Calculated properties

Formula & Space group & Method & Result \\
\hline
Th$_{3}$Te$_{3}$H$_{3}$IBr$_{2}$ & Cm, No. 8 & SevenNet-0+D3(BJ) (machine-learned potential) & Hill-averaged shear modulus G$_{H}$ 14.16 GPa; Hill-averaged Young's modulus 34.99 GPa; Voigt-Reuss-Hill Poisson ratio ν$_{VRH}$ 0.235 \\
WSnK$_{2}$O$_{6}$ & Fm$\bar{3}$m, No. 225 & DFT-PBEsol & Hill-averaged shear modulus G$_{H}$ 105.7 GPa; Hill-averaged Young's modulus 263.1 GPa; c$_{11}$ 353.1 GPa; c$_{12}$ 80.54 GPa; c$_{44}$ 89.16 GPa \\
Ba4As2BrI & R-3m & SevenNet-0 (machine-learned potential) & Hill-averaged shear modulus G$_{H}$ 11.75 GPa; Hill-averaged Young's modulus 30.22 GPa; c$_{11}$ 42.61 GPa; c$_{12}$ 13.98 GPa; c$_{13}$ 17.08 GPa; c$_{33}$ 31.34 GPa \\
Ga$_{2}$CuAuTe$_{3}$Se & Cm, No. 8 & DFT-PBEsol & Hill-averaged shear modulus G$_{H}$ 21.56 GPa; Hill-averaged Young's modulus 57.49 GPa; highest phonon frequency at q = 0 for the cell used in the calculation 224.1 cm⁻¹; enthalpy of mixing ΔH$_{mix}$ from the I$\bar{4}$2m end members AuCuGa$_{2}$Te$_{4}$ and AuCuGa$_{2}$Se$_{4}$ 8.670 meV atom⁻¹; Voigt-Reuss-Hill Poisson ratio ν$_{VRH}$ 0.333; speed of sound (longitudinal, polycrystalline) 3.592 km s⁻¹ \\
Al$_{3}$B$_{4}$N$_{7}$ & R3m, No. 160 & PET-OMat-S (machine-learned potential) & Hill-averaged shear modulus G$_{H}$ 165.9 GPa; Hill-averaged Young's modulus 409.5 GPa; c$_{11}$ 465.9 GPa; c$_{12}$ 161.8 GPa; c$_{13}$ 90.76 GPa; c$_{33}$ 707.6 GPa \\
Pd$_{2}$TiO$_{6}$ & P$\bar{3}$1m, No. 162 & MACE-MPA-0 (machine-learned potential) & Hill-averaged shear modulus G$_{H}$ 83.02 GPa; Hill-averaged Young's modulus 217.6 GPa; c$_{11}$ 321.8 GPa; c$_{12}$ 151.7 GPa; c$_{13}$ 150.1 GPa; c$_{33}$ 214.3 GPa \\
CuIrRuTa & Pmmm, No. 47 & PET-OMat-S (machine-learned potential) & Hill-averaged shear modulus G$_{H}$ 109.5 GPa; Hill-averaged Young's modulus 285.3 GPa; Voigt-Reuss-Hill Poisson ratio ν$_{VRH}$ 0.303; speed of sound (longitudinal, polycrystalline) 5.014 km s⁻¹; aggregate shear-wave velocity V$_{S}$ 2.664 km s⁻¹; θ$_{D}$^el 363.6 K \\
Ag$_{2}$BaTe$_{2}$ & I4/mmm, No. 139 & DFT-PBEsol & Hill-averaged shear modulus G$_{H}$ 16.56 GPa; Hill-averaged Young's modulus 44.48 GPa; c$_{11}$ 80.42 GPa; c$_{12}$ 24.31 GPa; c$_{13}$ 34.36 GPa \\
PbHf$_{2}$N & P6$_{3}$/mmc, No. 194 & SevenNet-0 (machine-learned potential) & Hill-averaged shear modulus G$_{H}$ 40.87 GPa; Hill-averaged Young's modulus 112.1 GPa; c$_{11}$ 238.0 GPa; c$_{12}$ 120.5 GPa; c$_{13}$ 116.9 GPa; c$_{33}$ 156.4 GPa \\
CaSr$_{3}$Cl$_{4}$Br$_{4}$ & Cm, No. 8 & SevenNet-l3i5 (machine-learned potential) & Hill-averaged shear modulus G$_{H}$ 8.81 GPa; Hill-averaged Young's modulus 22.96 GPa; highest phonon frequency at q = 0 for the cell used in the calculation 200.1 cm⁻¹; enthalpy of mixing ΔH$_{mix}$ from the P21/m end members SrClBr and CaClBr 2.842 meV atom⁻¹; Voigt-Reuss-Hill Poisson ratio ν$_{VRH}$ 0.303; speed of sound (longitudinal, polycrystalline) 3.121 km s⁻¹ \\
Ga5PAs3Sb & R3m & GFN1-xTB (tight binding) & Hill-averaged shear modulus G$_{H}$ 23.28 GPa; Hill-averaged Young's modulus 61.59 GPa; c$_{11}$ 90.17 GPa; c$_{12}$ 49.29 GPa; c$_{13}$ 32.79 GPa; c$_{33}$ 111.1 GPa \\
AlIn$_{2}$Sb$_{3}$ & I$\bar{4}$m2, No. 119 & DFT-PBEsol & Hill-averaged shear modulus G$_{H}$ 23.06 GPa; Hill-averaged Young's modulus 59.26 GPa; c$_{11}$ 81.55 GPa; c$_{12}$ 21.42 GPa; c$_{13}$ 35.43 GPa \\